Simulation summary

N on O's site near the interface of amorphous Al2O3 on amorphous InGaZn4O7, 6.4 Å into the amorphous InGaZn4O7 from interface 1, at a site bonded to 1 Ga + 1 In + 2 Zn / DFT-r2SCAN (remark: one site in one model; the glass itself may hold the carrier; a nearby site is lower; a lower state of another sort isn't counted; includes a wider rearrangement of the stack; not converged with the cell's size; the same calculation in HSE06 missed its lab check) / Et − Ev (+5/+2), a-InGaZn4O7: 0.32 eV
interstitial F atom in the vicinity of the a-HfO2/a-InGaZn4O7 interface, host a-HfO2, depth from interface 1: 4.6 Å, bonded neighbors: 2 Hf at q = +1, 3 Hf at q = -1 / DFT-r2SCAN (remark: one site in one model; includes a wider rearrangement of the stack; involves a charge at which the stack's own anions bond to each other; its depth differs with its charge; the same calculation in HSE06 missed its lab check) / Et − Ev (+1/-1), a-InGaZn4O7: 0.53 eV